| Crystal | Symmetry | Case | Functional | Remark | Result |
|---|---|---|---|---|---|
| hcp Ba | P63/mmc | (0001) surface, 10.7 Å film | DFT (PBEsol) | - | surface energy σ 0.37 J m⁻² |
| (010)-oriented Ca$_{2}$Pd$_{2}$Ga surface | C2/c, No. 15 | thickness t = 8.5 Å | hybrid DFT (HSE06) | - | work function φ 3.24 eV |
| (100)-oriented YZnGa$_{3}$ surface | I4mm, No. 107 | thickness t = 6.2 Å | PET-OMAD-S (machine-learned potential) | - | surface energy σ 0.84 J m⁻² |
| SrGaSi | I41md | neutral Sr vacancy, 30-atom cell | DFT (r2SCAN) | - | mean outward relaxation of the nearest neighbours around the defect -0.244 Å; maximum change in position of a host atom 0.630 Å |
| ordered MoTe$_{0.25}$S$_{1.75}$ | R3m, No. 160 | - | rev-vdW-DF2 | - | average volume per atom 19.0 Å3/atom |
| cobalt phosphosulphide (CoPS) | P2$_{1}$/c, No. 14 | (010) surface, thickness t = 13.4 Å | hybrid DFT (HSE06) | doubtful: it includes the strain energy of another functional's geometry | surface energy σ 1.55 J m⁻² |
| (001)-oriented Ag$_{3}$Al surface | C2/c, No. 15 | thickness t = 4.7 Å | DFT (LDA) | - | work function φ 4.83 eV |
| BiSb$_{5}$Se$_{6}$Te$_{3}$ | P1, No. 1 | neutral Se monovacancy (V$_{\mathrm{Se}}$) (site 4 of 6), vs. pure elements, 30 atoms/cell | rVV10 | - | E$_{f}$ 1.43 eV |
| (101)-oriented Mg$_{2}$Pt surface | I4/mcm, No. 140 | thickness t = 10.5 Å | PET-OMAD-S (machine-learned potential) | - | surface energy σ 1.14 J m⁻² |
| Fe2CoPd3 | P4/mmm | (110) surface, 11.2 Å film | hybrid DFT (HSE06) | - | work function φ 4.41 eV |
| ZrCuGa | F-43m, No. 216 | Hf at the Zr position (Hf$_{\mathrm{Zr}}$), 1 out of 8 | r2SCAN+SOC | - | DOS near E$_{F}$ (about ±0.4 eV) 0.194 states/eV per atom |
| AuAg$_{4}$Sn | - | thin (010)-oriented layer, approximately 9 Å thick, indexed in the ordered unit cell, with Sb on the outermost Sn sites | DFT (PBEsol) | - | average distance from each atom to its closest neighbor 2.784 Å; z$_{max}$ − z$_{min}$ of the atomic positions 7.815 Å; separation between a replacement atom and the closest atom in the rest of the thin film 2.852 Å |
| CrMnSe$_{4}$ | P2/m, No. 10 | - | DFT (LDA) | - | net spin moment 0.87 Bohr magnetons per atom |
| Pt$_{2}$Co$_{3}$Cu$_{3}$ | C222, No. 21 | - | mBEEF | doubtful: the cell isn't fully relaxed | heat of formation -0.10 eV per atom |
| (110)-oriented Rb$_{2}$KCoH$_{6}$ surface | Fm-3m, No. 225 | thickness t = 5.9 Å | DFT (r2SCAN) | - | E$_{vac}$ − E$_{CBM}$ 0.99 eV |
| (11-20)-oriented Pb$_{4}$CdS$_{3}$Se$_{2}$ surface | R3m, No. 160 | thickness t = 6.2 Å | EV93 | doubtful: the cell's symmetry or starting geometry may have kept it from a lower structure | calculated energy gap 0.92 eV |